DFT-r2SCAN predicts that the (11$\bar{2}$0) facet of Nb$_{3}$TiC$_{2}$Ge$_{2}$ in P3m1 (slab thickness = 6.3 Å) has a surface formation energy of 2.31 J/m². DFT-r2SCAN predicts that the (11$\bar{2}$0) facet of Y$_{4}$ZnC$_{2}$Bi in P$\bar{6}$m2 (slab thickness = 9.1 Å) has a surface formation energy of 0.93 J/m². HSE12 predicts that a sheet of Ti$_{2}$PdS$_{6}$ in P$\bar{1}$ (3-layer-thick film) has an electron affinity χ of 5.02 eV. DFT-PBEsol predicts that Co substituting for Fe in FeIr2 in P-3m1 (1 in 9) has an energy of substitution of 0.11 eV. DFT-r2SCAN predicts that the (11-20) surface of RbEuS2 in R-3m (4.1 Å film) (remark: doubtful: it includes the strain energy of another functional's geometry) has a surface formation energy of 0.53 J/m². DFT-PBEsol predicts that LaYRuPd in F-43m has a B$_{0}$ of 102 GPa. HISS predicts that the (001) facet of ordered Ga$_{0.5}$Al$_{0.5}$P in P2$_{1}$/m (slab thickness = 6.4 Å) (remark: doubtful: it includes the strain energy of another functional's geometry) has a surface formation energy of 0.73 J/m². DFT-r2SCAN predicts that Sr8SiGe3O16 in P1 has an atomic volume of 14.8 Å3/atom. DFT-PBEsol predicts that Si substituting for Al (next to 6 Al, 2 Nb and 4 Ti) in Ti4NbAl5 in Cm (1 in 15) has an energy of substitution of -0.17 eV. DFT (LDA) predicts that silicon on the aluminum site (next to 4 P) in InAl$_{3}$P$_{3}$Sb in R3m (sublattice concentration 1/12) has a calculated ε(lowest unoccupied) − ε(highest occupied) of 0.000 eV. PET-OMAD-S (machine-learned potential) gives the (110) surface of TiNb4Mo5 in P4/mmm (6.8 Å film) a surface formation energy of 2.63 J/m². DFT-HSE06 gives the (010) facet of RbCl$_{2}$F in Cm (slab thickness = 4.6 Å) a calculated direct band gap of 4.820 eV. DFT-r2SCAN gives Ta$_{3}$Si$_{5}$C$_{8}$ in P3m1 a density of states within about 0.4 eV of the Fermi energy of 0.279 states/eV per atom. DFT (LDA) gives Al$_{2}$Mo$_{4}$W in R3m (remark: doubtful: it includes the strain energy of another functional's geometry) an E$_{mix}$ (ref. Al$_{2}$W$_{5}$ and Al$_{2}$Mo$_{5}$, both R$\bar{3}$m) of -18.19 meV per atom. DFT-r2SCAN gives a neutral S-on-Se antisite in CaAl2S2Se2 in Cccm (56-atom cell, from the pure elements) a defect formation energy of -0.41 eV. DFT (LDA) gives the (10$\bar{1}$0) facet of Zr$_{6}$CuAs$_{2}$ in P$\bar{6}$2m (slab thickness = 6.4 Å) (remark: doubtful: it includes the strain energy of another functional's geometry) a surface formation energy of 1.95 J/m². rVV10 gives a neutral antimony vacancy defect (site 2 of 4) in SnGeSb$_{4}$Te$_{8}$ in Pm (28-atom supercell, elemental reference states) a defect formation energy of 0.84 eV. DFT-r2SCAN gives RbSnTe$_{2}$S in P$\bar{1}$ an a-axis length of 7.599 angstrom, a lattice constant b of 7.632 angstrom, a unit-cell parameter c of 7.876 angstrom, a theoretical density of 4.350 g/cc, a mean nearest-neighbour (NN) spacing of 2.742 angstrom and a shortest nearest-neighbor distance of 2.452 angstrom. r2SCAN+SOC predicts that a neutral nitrogen vacancy defect (site 1 of 4) in Ta$_{3}$W$_{3}$C$_{2}$N$_{4}$ in P3m1 (48 atoms/cell) has a density of states within about 0.4 eV of the Fermi energy of 0.206 states/eV per atom. DFT-PBEsol predicts that Sb substituting for Ge (8-fold site) in Ca2ScPd4Ge3 in P-4m2 (6.67% Sb) has a density of states within about 0.4 eV of the Fermi energy of 0.576 states/eV per atom. DFT-PBEsol gives the (110) facet of YCuP in I4$_{1}$md (slab thickness = 5.5 Å) an electron affinity χ of 3.41 eV. DFT-r2SCAN gives Ta$_{2}$MoN$_{3}$ in P$\bar{6}$2m an a-axis length of 5.173 angstrom, a unit-cell parameter c of 2.893 angstrom, a theoretical density of 12.38 g/cc, a mean nearest-neighbour (NN) spacing of 2.060 angstrom and a shortest nearest-neighbor distance of 2.012 angstrom. rVV10 predicts that a sheet of Hf3S2SeTe3 in R3 (2 layers) has a calculated bandgap energy of 0.00 eV. r2SCAN+rVV10 predicts that Sr$_{2}$Mg$_{2}$GaSn in P2$_{1}$/m has a calculated bandgap energy of 0.00 eV.